Compound & System & Functional & Remark & Result \\
\hline
hcp Ru(0001) / Ir2Si-terminated MnP-type IrSi(101) junction & bottom-up, matched 12:3 in-plane cells, ≤ 2.1% lattice strain, aligned close-packed directions & r2SCAN & this method missed its lab check; an idealized interface; it has moments that may be an artifact & work of adhesion between the lower Ru and the upper IrSi 3.83 J/m2 \\
CsCl-type NiAl(110) / CsCl-type RuAl(110) junction & stacking listed from the bottom, up to 2.1% strain, close-packed rows aligned & RPBE & the same calculation in r2SCAN missed its lab check; an idealized interface & adhesion energy of RuAl on NiAl 3.75 J/m2 \\